Calculated properties

| formula | symmetry | method | result | measured |
|---|---|---|---|---|
| Pr4GaGe3 | Pmm2 | DFT-PBEsol | density 7.02 g/cc; energy above the convex hull of competing phases 3 meV/atom; electronic density of states at the Fermi level N(E_F) 0.89 per eV per atom | - |
| Mg2Mn6CN | P4/mmm | DFT-r2SCAN | density 5.03 g/cc; energy above the convex hull of competing phases 91 meV/atom; E_coh per atom 3.70 eV/atom; electronic density of states at the Fermi level N(E_F) 0.34 per eV per atom | - |
| NbRu3C | Pm-3m | DFT-r2SCAN | density 10.36 g/cc; energy above the convex hull of competing phases 206 meV/atom; E_coh per atom 6.64 eV/atom; electronic density of states at the Fermi level N(E_F) 0.70 per eV per atom | - |
| 2H-TaS2 | P63/mmc | optB86b-vdW | density 7.09 g/cc; energy above the convex hull of competing phases -8 meV/atom; electronic density of states at the Fermi level N(E_F) 0.79 per eV per atom | density 6.86 g/cm³ (hexagonal) |
| PZT 40/60 (Pb5Zr2Ti3O15) | Cmm2 | DFT-r2SCAN | density 7.81 g/cc; energy above the convex hull of competing phases 17 meV/atom; E_coh per atom 5.89 eV/atom | - |
| Zr4NiGa | P4/mcc | DFT-r2SCAN | density 7.02 g/cc; energy above the convex hull of competing phases 28 meV/atom; E_coh per atom 5.43 eV/atom; electronic density of states at the Fermi level N(E_F) 0.93 per eV per atom | - |
| MgGa2PbAs4 | I-42m | r²SCAN+rVV10 | density 5.47 g/cc; energy above the convex hull of competing phases 96 meV/atom; E_coh per atom 3.22 eV/atom | - |
| CdZnSeS | R3m | r²SCAN+rVV10 | density 5.06 g/cc; energy above the convex hull of competing phases 38 meV/atom; E_coh per atom 3.01 eV/atom | - |
| Lu6WO12 | R-3 | DFT-r2SCAN | density 9.76 g/cc; energy above the convex hull of competing phases -10 meV/atom; E_coh per atom 7.18 eV/atom | - |
| BaCuSi | P213 | rev-vdW-DF2 | density 5.29 g/cc; energy above the convex hull of competing phases 1 meV/atom; electronic density of states at the Fermi level N(E_F) 0.48 per eV per atom | - |
| LaAu3Si2 | C2/m | DFT-r2SCAN | density 11.02 g/cc; energy above the convex hull of competing phases 39 meV/atom; E_coh per atom 4.48 eV/atom; electronic density of states at the Fermi level N(E_F) 0.32 per eV per atom | - |
| fcc gallium | - | r²SCAN+rVV10 | density 6.60 g/cc; E_coh per atom 2.91 eV/atom; electronic density of states at the Fermi level N(E_F) 0.398 per eV per atom | Ga (Cmce): density 5950 kg/m³ (293 K), cohesive energy 276 kJ/mol (heat of atomization) |
| NdBiO2Cl2 | P4/nmm | DFT-r2SCAN | density 6.72 g/cc; energy above the convex hull of competing phases 25 meV/atom | - |
| PrZn2Ga2 | I4/mmm | DFT-r2SCAN | density 7.20 g/cc; energy above the convex hull of competing phases -37 meV/atom; electronic density of states at the Fermi level N(E_F) 0.25 per eV per atom | - |
| Sr2CaWO6 | Pmmn | DFT-r2SCAN | density 5.77 g/cc; energy above the convex hull of competing phases 65 meV/atom; E_coh per atom 6.06 eV/atom | - |
| ZrWO4 | I41/amd | r²SCAN+U | density 8.87 g/cc; energy above the convex hull of competing phases 42 meV/atom | - |